DFT results

r2SCAN+rVV10 predicts that a C atom (bonded to N and 3 C; C-N 1.51 Å, C-C 1.52 to 1.53 Å) of intact adsorbed SiH2(NHtBu)2 on clean β-Si3N4(0001) slab (θ = 0.67 nm⁻²) (remark: the surface is metastable, as it has a lower form; partly dissociated, with a bond stretched by over 18%; at best metastable, as a reacted form is lower) has a height relative to the topmost heavy atom of the surface before adsorption of 2.5 Å.